Simulation summary

Calculations on the reaction Rh(acac)(CO)2* → Rh(CO)2* + acac* on Rh(111) precovered with 5.7 NH per nm² (1.57 nm² cell, acac: acetylacetonate) with harmonic transition-state theory on optB88-vdW//rev-vdW-DF2 (remark: the same calculation in rev-vdW-DF2 missed its lab check on clean surfaces' barriers; DFT didn't follow the whole path; may be too fast, as any rise to the separated fragments isn't counted) yield a log10 k_fwd (s⁻¹) at 200 °C of -5.6, a log10 k_fwd (s⁻¹) at 300 °C of -2.3, a log10 k_fwd (s⁻¹) at 400 °C of 0.0 and a log10 of the reactive sticking probability at 300 °C, assuming no blocking by the layer of -0.1.
Calculations on the elementary step Nb(CH3)3Cl2(ads) + H(ads) → Nb(CH3)2Cl2(ads) + CH4(ads) on the Si-terminated (10-12) surface of NbSi2 with harmonic transition-state theory on optB88-vdW//rev-vdW-DF2 (remark: the same calculation in rev-vdW-DF2 missed its lab check on barriers) yield a log₁₀(k_1/s⁻¹), forward step, per site with θ = 1 for each adsorbed reactant, T = 200 °C of 4.9, a log₁₀(k_1/s⁻¹), forward step, per site with θ = 1 for each adsorbed reactant, T = 300 °C of 6.4 and a log₁₀(k_1/s⁻¹), forward step, per site with θ = 1 for each adsorbed reactant, T = 400 °C of 7.5.
Calculations on the reaction MoCp(CO)(NO)* → MoCp(NO)* + CO* on Mo(111) with harmonic transition-state theory on RPBE//rev-vdW-DF2 (remark: a reactant or product has no intact minimum; further bonds break past the saddle) yield a log10 k_fwd (s⁻¹) at 200 °C of 7.7, a log10 k_fwd (s⁻¹) at 300 °C of 8.5 and a log10 k_fwd (s⁻¹) at 400 °C of 9.1.
Calculations on the reaction N2* → 2 N* on Al-terminated θ-CuAl2(001) with harmonic transition-state theory on RPBE//rev-vdW-DF2 (remark: the surface itself rearranges; the reactant is unbound in this method, so this means little) yield a log10 k_fwd (s⁻¹) at 200 °C of 5.0, a log10 k_fwd (s⁻¹) at 300 °C of 6.4 and a log10 k_fwd (s⁻¹) at 400 °C of 7.4.
With harmonic transition-state theory on r²SCAN+rVV10//rev-vdW-DF2, we obtain for the elementary step *SiH2Cl → *SiH2 + *Cl on the Ni/Si-terminated (010) facet of NiSi in the cell setting with b < a < c (remark: the same calculation in rev-vdW-DF2 missed its lab check on barriers) a log10 k_fwd (s⁻¹) at 200 °C of 12.1, a log10 k_fwd (s⁻¹) at 300 °C of 12.1, a log10 k_fwd (s⁻¹) at 400 °C of 12.1 and a log10 k_b (s⁻¹ per site, unit coverages) at 300 °C of 4.2.
With harmonic transition-state theory on RPBE//rev-vdW-DF2, we obtain for the reaction CH3CO* → CH3* + CO* on Ir(111) a log10 k_fwd (s⁻¹) at 200 °C of -0.3, a log10 k_fwd (s⁻¹) at 300 °C of 2.0, a log10 k_fwd (s⁻¹) at 400 °C of 3.7 and a log10 k_b (s⁻¹ per site, unit coverages) at 300 °C of -5.1.
With harmonic transition-state theory on rev-vdW-DF2, we obtain for the reaction cyclo[CCCHCHCH]* → CHCHCHCC* on Si-terminated CoSi2(111) (remark: this method missed its lab check on barriers) a log10 k_fwd (s⁻¹) at 200 °C of -3.0, a log10 k_fwd (s⁻¹) at 300 °C of -0.1, a log10 k_fwd (s⁻¹) at 400 °C of 1.9 and a decadic logarithm of the backward rate coefficient in s⁻¹ at 300 °C of 5.0.
Calculations on H atom transfer from adsorbed (CH3)3CNH2 to the Si-terminated TaSi2(10-12) surface, leaving (CH3)3CNH* with harmonic transition-state theory on optB88-vdW//rev-vdW-DF2 (remark: the same calculation in rev-vdW-DF2 missed its lab check on barriers) yield a log10 k_fwd (s⁻¹) at 200 °C of 4.7, a log10 k_fwd (s⁻¹) at 300 °C of 6.2, a log10 k_fwd (s⁻¹) at 400 °C of 7.2, a log10 k_b (s⁻¹ per site, unit coverages) at 300 °C of -0.4 and a log10 of the reaction probability per gas-surface collision at 300 °C of -1.3.
Calculations on the elementary step OSiO* + * → SiO* + O* on Ru(10-15) with harmonic transition-state theory on r²SCAN+rVV10//rev-vdW-DF2 (remark: the same calculation in rev-vdW-DF2 missed its lab check on barriers) yield a log10 k_fwd (s⁻¹) at 200 °C of -0.9, a log10 k_fwd (s⁻¹) at 300 °C of 1.6, a log10 k_fwd (s⁻¹) at 400 °C of 3.3 and a log10 k_b (s⁻¹ per site, unit coverages) at 300 °C of -1.0.
Calculations on Ti(C2H5)Br3(ads) → Ti(C2H4)Br3(ads) + H(ads) on Al-terminated γ-TiAl(110) with harmonic transition-state theory on RPBE//rev-vdW-DF2 (remark: further bonds break past the saddle) yield a log10 k_fwd (s⁻¹) at 200 °C of 4.4, a log10 k_fwd (s⁻¹) at 300 °C of 5.9, a log10 k_fwd (s⁻¹) at 400 °C of 7.0 and a log10 k_b (s⁻¹ per site, unit coverages) at 300 °C of 7.4.
Calculations on the surface dissociation step AlHF2* + * → AlHF* + F* on Al/Ir-terminated IrAl(110) with harmonic transition-state theory on r²SCAN+rVV10//rev-vdW-DF2 (remark: the same calculation in rev-vdW-DF2 missed its lab check on barriers; a bond is so stretched that an adsorbate may be little more than its pieces; the saddle has no imaginary mode on a rigid slab) yield a log10 k_fwd (s⁻¹) at 200 °C of 0.9, a log10 k_fwd (s⁻¹) at 300 °C of 3.0, a log10 k_fwd (s⁻¹) at 400 °C of 4.5 and a log10 k_b (s⁻¹ per site, unit coverages) at 300 °C of 11.8.
Calculations on the surface dissociation step Hf(NH)Cl* + * → Hf(NH)* + Cl* on Hf/N-terminated HfN(100) with harmonic transition-state theory on r²SCAN+rVV10//rev-vdW-DF2 (remark: the same calculation in rev-vdW-DF2 missed its lab check on barriers; the program warned about an electronic state) yield a log10 k_fwd (s⁻¹) at 200 °C of 1.5, a log10 k_fwd (s⁻¹) at 300 °C of 3.5, a log10 k_fwd (s⁻¹) at 400 °C of 4.9 and a log10 k_b (s⁻¹ per site, unit coverages) at 300 °C of 10.4.